Computed values

Compound & Space group & Case & measured & Functional & Remark & Result \\
\hline
Co2PdNi5 & R3m, rhombohedral & Pt_Ni center (site 2 of 5), 20% Pt & - & optB86b-vdW & - & electronic DOS in a window of about ±0.4 eV centered on the Fermi energy 1.359 states/eV per atom; spin polarization near the Fermi level -60.81 %; net spin magnetisation per cell 6.361 Bohr magnetons; largest atomic spin magnetic moment 1.742 Bohr magnetons \\
Bi2SSe2 & - & v_Se[0] center (3-fold site) in a sheet, 35-atom cell & - & HISS & doubtful & IP 6.22 eV \\
hexagonal ZnS & - & - & band gap 3.91 eV (2H, 2 K, gap at Gamma) & LC-ωPBE & - & calculated largest eigenvalue gap in the neighborhood of the Fermi level 8.360 eV; calculated energy gap between occupied and unoccupied states 8.360 eV \\
TaNb2Ru5 & Pbam & - & - & PET-MAD-S 1.6 (machine-learned potential) & - & lowest zone-centre optic mode frequency (negative when imaginary) 68.27 cm-1 \\